DFT results

Within rev-vdW-DF2//r²SCAN+rVV10, the Rh(100) surface carrying 13.9 adsorbed hydrogen atoms per nm², with no termination before adsorption (periodic surface cell, 1.15 nm² in area) (remark: r2SCAN+rVV10 missed its lab check on level shifts; r2SCAN+rVV10's magnetism here may be an artefact) is found to have a work function of 5.85 eV and a change in work function from the unmodified surface of 0.47 eV.
Within HSE06 hybrid DFT, a C dangling bond (backed by three Si, a C adatom over a second-layer C) with added F near the interface of nitrided SiO2 on the polar faces of 4H-SiC (0.4 Å into the amorphous SiO₂ from interface 1, the Si face, (0001), of 4H-SiC against nitrided SiO₂) (remark: one site in one model; the site was built around H, so may be tight; a lower structure may be missing; not checked against measurements) is found to have a binding energy (positive if bound) relative to interstitial F 7.3 Å into the 4H-SiC (Fermi level at the VBM of 4H-SiC) of 2.29 eV, a binding energy (positive if bound) relative to interstitial F 7.3 Å into the 4H-SiC (Fermi level at mid-gap of 4H-SiC) of 4.36 eV and a binding energy (positive if bound) relative to interstitial F 7.3 Å into the 4H-SiC (Fermi level at the CBM of 4H-SiC) of 3.76 eV.
A Cl atom (bonded to Si of the surface) of reacted SiH2Cl2 (split into ClH2Si (on N) and Cl (on Si)) on β-Si₃N₄ (101̄0) surface without adsorbates (surface coverage 0.76 nm⁻²) was studied in r²SCAN+rVV10 (remark: other products may be lower), where its bond length Cl-Si (to the surface) equals 2.04 Å and its height above the adsorbate-free surface's top heavy atom equals 2.5 Å.
Within LAK on r²SCAN geometries, an O atom (bonded to 1 Ga and 3 Zn; 3.18 Å from the defect) at an O vacancy (charge 0; the missing O was bonded to 1 Ga and 3 Zn; nearest metals Zn at 1.6 Å, Zn at 1.7 Å, Ga at 1.8 Å, Zn at 2.3 Å and Zn at 3.5 Å) in gallium zinc oxide (amorphous, 1 Ga per 2 Zn) (remark: such values missed their lab check; a learned potential made the glass) is found to have a quadrupole coupling C_Q of ¹⁷O of -3.13 MHz.
the reaction Sc(N(CH3)2)3* → Sc(CH3NCH2)(N(CH3)2)2* + H* on Al/Sc-terminated Al3Sc(111) precovered with 3.4 N(CH3)2 per nm² (slab area 2.03 × 10⁻¹⁴ cm² per cell) was studied in harmonic transition-state theory on rev-vdW-DF2 (remark: this method missed its lab check on clean surfaces' barriers; the layer rearranges into a higher form than its reference, and a lower one may exist; an adsorbed state may be short-lived; the surface itself rearranges; may be too fast, as any rise to the separated fragments isn't counted), where its log10 of the forward rate constant in s⁻¹ (200 °C) equals 5.4, its log10 of the forward rate constant in s⁻¹ (300 °C) equals 6.6 and its log10 of the forward rate constant in s⁻¹ (400 °C) equals 7.5.
Within PBE0-D3(BJ)/SMD//B3LYP-D4, Ge-Ge bond cleavage in Ge(OH)₂F-GeH₃ (a cluster model of germanium) by HF₂⁻ in aqueous solution (extra explicit waters: 3, etchant: 1 M, mechanism: associative) (remark: this method missed its lab check; the vibrations don't confirm a saddle) is found to have a Gibbs energy of the first transition state relative to the separated reactants (Ge-F forms, 25 °C) of 31.8 kJ/mol.
Within LAK on r²SCAN geometries, an O atom (bonded to 2 In and 1 Zn; to 2 In and 2 Zn without the defect; 2.72 Å from the defect) at an O vacancy holding one H (charge -1; as H on metal; the missing O was bonded to 3 In; nearest metals In at 1.7 Å, In at 1.7 Å, In at 2.2 Å, Zn at 3.1 Å and Zn at 3.3 Å) in amorphous InGaZnO4 of low density (4.75 g/cm³) (remark: such values missed their lab check; a learned potential made the glass; it may ionize in a larger cell; metals trap two of the electrons, and in HSE06 such forms are almost never as stable as charge +1) is found to have a quadrupole coupling C_Q of ¹⁷O of 3.21 MHz.
interstitial H near the Si(001)/SiO₂ interface (host a-SiO₂, depth from interface 1: 2.7 Å, bonded neighbors: 1 O at q = +1, 1 Si at q = -1) was studied in r2SCAN meta-GGA (remark: one site in one model; one charge is only metastable; its depth differs with its charge; the same calculation in HSE06 missed its lab check), where its transition level above valence band of Si (+1/0) equals 1.07 eV.
Ni on Sn's site in rutile SnO2 [P42/mnm] (net spin 0 μB at charge 0 and 1 μB at charge -1, in a metastable form at charge -1) was studied in r2SCAN meta-GGA (remark: such values missed their lab check), where its relaxation energy (charge 0, from the geometry of charge -1) equals 0.74 eV, its Huang Rhys factor (charge 0, from the geometry of charge -1) equals 14, its effective phonon energy (charge 0, along the 0/-1 configuration coordinate) equals 45 meV, its relaxation energy (charge -1, from the geometry of charge 0) equals 0.79 eV, its Huang Rhys factor (charge -1, from the geometry of charge 0) equals 15 and its effective phonon energy (charge -1, along the 0/-1 configuration coordinate) equals 46 meV.
The band of the antisymmetric deformation of CH3 bonded to N (3 modes per cell) at the reacting site after the step SiMe3(NMe2) → SiMe3* + NMe2* on bare InAs(110) surface (computational cell 1.6 nm² in area) was studied in DFT (PBEsol) (remark: not checked against measurements; the product may have lower forms), where its infrared intensity (per cell, field normal to the surface) equals 3.5 km/mol.
The reaction Al-O + NH3 → Al-NH2 + H-O of one molecule with one Al-O bond in Al₃O₃N glass (a single 1.77 Å bond taken as typical, Al under attack has 3 Al–O and 1 Al–N bonds, leaving O bridges 3 Al with angles of 112° and 114° to the attacked bond) was studied in transition-state theory on r²SCAN+rVV10 (remark: not checked against measurements; a learned potential made the glass; other bonds change too; may be several orders of magnitude too high; the search is unsure in glasses with a metal; the attacked bond doesn't fully break; a higher saddle may lie on the way; no tunnelling or back reaction), where its log10 of the rate per bond in s⁻¹ (in equilibrium with the gas at 1 bar, 25 °C) equals -51.3.
Within DFT (PBEsol), cubic zinc-blende ZnO with Sc substituted on 8.33% of the cation sites and 4.17% of the cation sites left vacant for charge compensation (cell and ions relaxed to zero stress, single Zn₄₂Sc₄O₄₈ SQS cell) (remark: the same calculation in HSE06 missed its lab check) is found to have a calculated band gap (counting any defect levels) of 0.95 eV.
Within HSE06 on r²SCAN geometries, an In atom (bonded to 6 O; 3.57 Å from the defect) at interstitial H (charge -1; as H on metal; nearest metals Ga at 1.6 Å, In at 1.9 Å, Ga at 2.9 Å, Ga at 3.3 Å and In at 3.6 Å) in amorphous In-Ga oxide (In:Ga = 1:2) (remark: such values missed their lab check, which had only other elements; a learned potential made the glass; usually not the lowest form at this charge) is found to have a quadrupole coupling C_Q of ¹¹⁵In of -189 MHz.
the reaction Pt(acac)2* + O* → Pt(acac)* + CH3C(O)2CHC(CH3)O* on Pt(111) (acac: acetylacetonate) was studied in RPBE//rev-vdW-DF2 (remark: the saddle is only one stage's, and another may be higher; DFT didn't follow the whole path), where its activation barrier from the separately adsorbed reactants equals 1.86 eV.
the reaction AlH(CH3O)* → Al(CH3O)* + H* on Al-terminated D023-ZrAl3(110) was studied in rev-vdW-DF2, where its Al-H distance in the transition state (breaking bond) equals 2.63 Å, its magnitude of the transition state's imaginary frequency (rigid slab) equals 133 cm-1, its net Bader charge on the adsorbate in the transition state equals -1.20 e and its zero-point correction to the forward barrier equals -0.04 eV.
Within HSE06 hybrid DFT, Sc on Li's site in ferroelectric LiNbO3 [R3c] is found to have an emission width at 300 K (hole capture at charge +1) of 0.51 eV.
near-interface O vacancy in SiO₂/GaN(11̄00) (a-SiO₂ side, 3.9 Å from interface 1, site with 2 Si nearest neighbors) was studied in HSE06 hybrid DFT (remark: one site in one model; this method missed its lab check), where its isotropic Si-29 hyperfine coupling of the atom with the most spin (charge state +1) equals -243.1 MHz.
Within RPBE//r²SCAN+rVV10, the ligand transfer O* + COCl2 → O-COCl* + Cl*, which hands Cl to a top Mg atom (originally bonded to 5 O) on bare MgO(100) surface (periodic surface cell, 1.41 nm² in area) (remark: not checked against measurements) is found to have an adsorption energy before reaction (negative if bound) of 0.28 eV and a reaction energy (from the separated reactants to the product) of -0.52 eV.
Within RPBE on r²SCAN geometries, Ni migration by the vacancy mechanism in NbC [Fm-3m] (on C's site, paired with a vacancy of C) (remark: not checked against measurements; the ideal crystal is unstable in this method; activation energies built on it missed their lab check) is found to have a migration barrier (in all three dimensions) of 2.36 eV and a top of the highest hop in which the guest moves (above the lowest guest-vacancy pair) of 1.68 eV.
Within PBE0-D3(BJ) on r²SCAN+rVV10 geometries, the reaction Si-H + HBr → Si-Br + H2 of one molecule with one Si-H bond in hydrogenated amorphous SiC with 42 atomic percent hydrogen (simulated as Si₄₀C₄₄H₆₀) (scissile bond 1.5 Å, one site picked for a low-lying TS, Si reaction center bound to 1 H and 3 C, departing H bound to 1 Si) (remark: not checked against measurements; the glass is a bond-switching model) is found to have an energy of the molecule beside the bond before it reacts (relative to the free gas and the empty glass) of -0.36 eV.
Within HSE06 hybrid DFT, the Si_Ga-Ca_Ga associate in wurtzite GaN [P6₃mc] (lowest formation energy configuration for each q) (remark: not checked against measurements) is found to have a change in formation energy at a hydrostatic volume change of -1.5% (charge +1, Fermi level at the valence band top) of 106 meV, a change in formation energy at a hydrostatic volume change of +1.5% (charge +1, Fermi level at the valence band top) of -106 meV, a change in formation energy at -2% biaxial strain in the (001) plane (charge +1, Fermi level at the valence band top) of 350 meV, a change in formation energy at +2% biaxial strain in the (001) plane (charge +1, Fermi level at the valence band top) of -247 meV, a change in formation energy at -1% strain under uniaxial stress along [100] in the most favourable orientation (charge +1, Fermi level at the valence band top) of 78 meV and a change in formation energy at +1% strain under uniaxial stress along [100] in the most favourable orientation (charge +1, Fermi level at the valence band top) of -58 meV.
interstitial O near the interface of Al2SiO5 on GaN(0001) (3.1 Å into the amorphous Al2SiO5 from interface 2, the N face, (000-1), of GaN against Al2SiO5, bonded to 1 Al + 1 O at charge +1, bonded to 1 Al + 1 Si at charge -2) was studied in HSE06 hybrid DFT (remark: one site in one model; the defect moves or rebonds away from this site), where its net spin moment (charge state -1) equals 1 μB, its length of the O atom's shortest bond, to Si (charge state -1) equals 1.568 Å, its intrinsic atomic orbital (IAO) charge of the O atom (charge state -1) equals -0.90 e and its largest Hirshfeld spin of one atom, on O (charge state -1) equals 0.83 μB.
the gas-phase silylation Ir(acac)(CO)2 + Si2Cl6 → Ir(SiCl3)(CO)2 + SiCl3OC(CH3)(CHC(CH3)(O)) (acac: acetylacetonate) was studied in PW6B95-D3(BJ)//ωB97X-D3(BJ) (remark: not checked against measurements; an atom bridges the metal and another atom in the product), where its reaction enthalpy at 298 K equals 31.0 kJ/mol.
Within r²SCAN+rVV10, a regular silicon–nitrogen bond near the interface of Si₃N₄ on the polar faces of Al₀.₂₅Ga₀.₇₅N (1.1 Å into the amorphous Si3N4 from interface 2, the N face, (000-1), of Al0.25Ga0.75N against Si3N4, total charge 0, reaction: Si-N + HF → Si-F + H-N) (remark: one path at one site in one model; the bonds that change differ from those named; may include a change elsewhere in the stack; not checked against measurements) is found to have an energy of the initial state relative to the neutral site alone and HF in the gas of -0.70 eV, an energy of the transition state relative to the neutral site alone and HF in the gas of 2.45 eV and an energy of the final state relative to the neutral site alone and HF in the gas of -0.99 eV.